Calculations on a sheet of ZnGeSe3 with PBEsol+D3(BJ) yield an electronic density of states near the Fermi level (within about 0.2 eV) of 0.317 states/eV per atom.
With WC, we obtain for AgMo₇ (C2/m, monoclinic) (+2% biaxial strain in the (001) plane) an electronic density of states near the Fermi level (within about 0.2 eV) of 0.696 states/eV per atom.
Calculations on Fe₂Ni₃Pt₃ (P4mm, tetragonal) (+1.5% biaxial strain in the (001) plane, other dimensions held) with DFT (PBEsol) yield an electronic density of states near the Fermi level (within about 0.2 eV) of 0.923 states/eV per atom, a near-E_F spin polarization of -55.15 %, a highest spin magnetic moment among all atomic sites of 3.076 Bohr magnetons, a strain-induced change in total energy of 8.761 meV per atom and an average in-plane stress (tensile positive) of 7.370 GPa.
Calculations on Ta5C2N3 (R-3m) (at 8 GPa) with vdW-DF-cx yield an electronic density of states near the Fermi level (within about 0.2 eV) of 0.370 states/eV per atom.
Calculations on CZr (Fm3̄m, cubic) (on the lattice of TaC) with DFT (PBE) yield an electronic density of states near the Fermi level (within about 0.2 eV) of 0.133 states/eV per atom.
Calculations on AsCuSiZr (P4/nmm, tetragonal) (-1% biaxial strain in the (001) plane) with r2SCAN meta-GGA yield an electronic density of states near the Fermi level (within about 0.2 eV) of 0.164 states/eV per atom, a strain-induced change in total energy of 2.732 meV per atom and an average in-plane stress (tensile positive) of -2.620 GPa.
With PW91, we obtain for CoO₄Y₂ (I4/mmm, tetragonal) (at 4 GPa) an electronic density of states near the Fermi level (within about 0.2 eV) of 0.376 states/eV per atom, a near-E_F spin polarization of -73.65 % and a highest spin magnetic moment among all atomic sites of 1.164 Bohr magnetons.
With GFN1-xTB (tight binding), we obtain for a 2D sheet of Mo₂ReS₈W (+1.2% biaxial strain in its plane) an electronic density of states near the Fermi level (within about 0.2 eV) of 0.287 states/eV per atom, a strain-induced change in total energy of 2.785 meV per atom and a mean in-plane stress (σ_xx + σ_yy)/2 (negative in compression) of 1.239 N/m.